Calculated properties

Within r2SCAN+rVV10, Ca4Ni3Bi8 (P-4m2) is found to have a first-neighbor distance r(Ni–Bi) of 2.55 Å, a NN Bi–Bi separation of 3.19 Å and a first-neighbor distance r(Ca–Ni) of 3.19 Å.

Within r²SCAN, hexagonal Sc₄NiC₂Bi (P-6m2) is found to have a Vzz at the Bi nucleus of -83.0 ×10²¹ V/m², an EFG asymmetry (Bi) of 0.00, a magnitude of the Bi quadrupole coupling constant of 847 MHz and a highest NQR transition frequency for Bi of 141 MHz.